Calculated properties

CuBiSb2 (P-3)
functional: r²SCAN+rVV10
ΔE$_f$: 0.02 eV atom⁻¹